a free-standing (110) film of 6 cation layers cut from tetragonal (P42/nmc) HfO2, indexed on a 3.6 × 3.6 × 5.2 Å cell, with 1 H2O taken up on each face per 26 Å² cell by r2SCAN+rVV10 (remark: not checked against measurements; it may have no barrier to the lower form; only metastable) => size of the in-plane polar shift between the cation and anion sublattices in the middle of the film 0.034 Å, mid-film cation–anion polar displacement (out-of-plane magnitude) 0.003 Å